When tetragonal magnesium hafnium nitride MgHfN2 (I-42d, tetragonal) is calculated with r2SCAN (remark: without LO-TO splitting), the highest zone-center phonon frequency is 756 cm⁻¹.